Calculated properties

formula & space group & system & method & remark & result \\
\hline
ZrNi6Al & P4/mmm & - & PBEsol & - & mean atomic volume 11.7 Å³ per atom \\
CuMn$_2$InTe$_4$ & I$\bar{4}$2m & - & r²SCAN & - & m$_e$* 0.62 m_e \\
LiBaScAs$_2$ & I$\bar{4}$m2 & - & HSE06 & - & E$_f$ -1.29 eV atom⁻¹ \\
GaIn4As3Sb2 & R3m & - & vdW-DF2 & - & E$_f$ -0.18 eV atom⁻¹ \\
Cs$_3$K$_2$LiSb$_2$ & R$\bar{3}$m & - & r2SCAN+D4 & - & lowest zone-center optical phonon frequency (negative if imaginary) 34.15 cm-1; relative permittivity ε$_r$ (electronic contribution, averaged over directions) 5.870; directionally averaged long-wavelength refractive index 2.423 \\
Ag2HgSiTe4 & I-42m & - & PBEsol & - & E$_f$ -0.06 eV atom⁻¹ \\
Mg$_2$CdZn$_2$O$_5$ & I$\bar{4}$m2 & - & MACE-MPA-0 (machine-learned potential) & without LO-TO splitting & highest optical phonon frequency at Γ 553 cm-1 \\
Rb$_2$ScInBr$_6$ & R$\bar{3}$ & - & PBEsol & - & low-frequency dielectric constant 12.9 \\
LaCoNiP$_2$ & I$\bar{4}$m2 & +1% biaxial strain in the (001) plane & PBEsol & without LO-TO splitting & highest optical phonon frequency at Γ 348 cm-1 \\
CaLaNiCu & Amm2 & -4.5% uniaxial strain along [001], other dimensions held & PBEsol & without LO-TO splitting & highest optical phonon frequency at Γ 195 cm-1 \\
MoVAl$_6$ & P4/mmm & - & PBEsol & - & E$_f$ -0.28 eV atom⁻¹ \\
In$_2$Ga$_3$P$_3$Te$_3$ & Pmm2 & - & SCAN & - & electronic density of states near the Fermi level (within about 0.4 eV) 0.065 states/eV per atom \\
TaW$_3$N$_4$ & Cmm2 & - & PBEsol & - & bulk resistivity at room temperature 30.3 μΩ-cm \\
WPd3 & I4/mmm & +2% uniaxial strain along [110] & HISS & - & calculated bandgap energy 0.00 eV \\
TiCoCu & Cmcm & - & HSE06 & without LO-TO splitting & highest optical phonon frequency at Γ 312 cm-1 \\
Zr$_2$VWCo$_2$Si$_4$ & C222 & - & PBEsol & - & electronic density of states near the Fermi level (within about 0.4 eV) 0.890 states/eV per atom; spin polarisation in the vicinity of the Fermi level -6.84 %; polycrystalline shear modulus in the Voigt-Reuss-Hill approximation 54.42 GPa; Hill-averaged Young's modulus 148.5 GPa; maximum phonon frequency at Γ (simulation cell) 513.4 cm-1; maximum local spin moment 0.846 μB \\